Calculated properties

Within HSE06, TlSr2SbO6 [R3] is found to have a formation energy from the elements of -1.91 eV/atom.
AgAuBr2 [C2] was studied in r²SCAN, where its formation energy from the elements equals -0.28 eV/atom.
Within r²SCAN, Y2AlGe2 [Immm] is found to have a formation energy from the elements of -0.82 eV/atom.
Within r²SCAN, PdTl [Pm-3m] is found to have a formation energy from the elements of -0.15 eV/atom.